Computed values

At the DFT-r2SCAN level, diffusive transport of phosphorus in the bulk of ruthenium (remark: this method missed its lab check) shows a migration barrier of the pair of substitutional P and a vacancy on Ru sites of 1.32 eV and a migration barrier of the P interstitial or interstitialcy of 1.02 eV.